Simulation summary

* Co₃Ir (P6₃/mmc, hexagonal): r2SCAN bulk modulus 247 GPa
* Ba₄As₂Te (Pnma, orthorhombic): r2SCAN+rVV10 magnetic moment 0.0 μB/atom
* Cr3V5O12 (I213): r2SCAN+U (remark: the magnetic order is undecided) largest atomic moment 2.48 μB, magnetisation 1.08 T, lead of parallel spins over the best other order 0.7 meV per magnetic atom
* Cr₂Ru₂O₁₁ (R3̄c, rhombohedral): r2SCAN+U+rVV10 magnetic moment 0.0 μB/atom
* Ra₂MoO₄ (Pnma, orthorhombic): r2SCAN+U formation energy -2.5 eV/atom
* TaPtCu (Pnma, orthorhombic), (0 1 0)-oriented surface: r2SCAN surface energy 1.9 J/m2
* Cu₆Sn (P3, trigonal): r2SCAN magnetic moment 0.0 μB/atom
* V₄O₄(PO₄)F (P4/n, tetragonal): r2SCAN+U shear modulus 58 GPa, Young's modulus 149 GPa